DFT results

crystal & symmetry & case & theory & remark & result \\
\hline
Li$_2$Ni$_{19}$Si$_6$O$_{32}$(112) surface & C2/m & - & r2SCAN & may be polar & surface energy σ 1.5 J m⁻² \\
ordered In$_{0.5}$GaAl$_{0.5}$BiSb & R3m & - & r2SCAN, with independent particles & - & imaginary part of the film's refractive index at 365 nm 2.46; film refractive index at 365 nm 4.03 \\
Pb$_3$Rh$_2$Se$_3$ & R$\bar{3}$ & - & r2SCAN+rVV10 & - & total magnetic moment per atom 0.0 μB/atom \\
icosahedral boron arsenide (B$_6$As) & - & - & DD-RSH-CAM with spin-orbit coupling & - & calculated DD-RSH-CAM minimum direct gap minus fundamental gap 0.17 eV \\
La$_4$O$_4$TeSe & Cmmm & - & r2SCAN+rVV10 & - & B$_0$ 76 GPa \\
BeAlB(111) surface & F$\bar{4}$3m & - & r2SCAN & - & surface energy σ 1.6 J m⁻² \\
CuBe$_4$Si & F$\bar{4}$3m & spin-orbit: if heavy & r2SCAN & - & logarithmic moment ω$_{log}$ of the Eliashberg spectral function at the r2SCAN level, after any spin-orbit correction 30.1 meV; London magnetic penetration depth of the defect-free crystal (r2SCAN plus any SOC correction) 36 nm; ξ$_0$ (clean limit, r2SCAN + any SOC correction) 168 nm; r2SCAN Fermi-surface spread of the superconducting gap Δ$_k$, including any spin-orbit correction 30 %; λ$_{ep}$⟨(ħω)²⟩ in r²SCAN, including any correction for spin–orbit coupling 913 meV² \\
Hg$_2$Nb$_2$O$_7$ pyrochlore & - & - & r2SCAN & - & B$_0$ 168 GPa \\
SrSc2Se4 & Pnma & - & HSE06 & - & calculated lowest direct bandgap 1.80 eV \\
thallium(I) phosphate & P6$_3$ & - & r2SCAN & - & calculated band gap E$_g$ 3.0 eV \\
T′-lanthanum cuprate & I4/mmm & - & Boltzmann equation in r2SCAN+U & - & coherence fraction κ$_C$/κ$_L$ at 300 K (r2SCAN+U, BTE) 4.00 %; mean relative phonon linewidth at 300 K (BTE, r2SCAN+U) 2.50 % \\
LiCaPO4 & P31c & (10-10) surface & PBEsol & - & surface energy σ 1.3 J m⁻² \\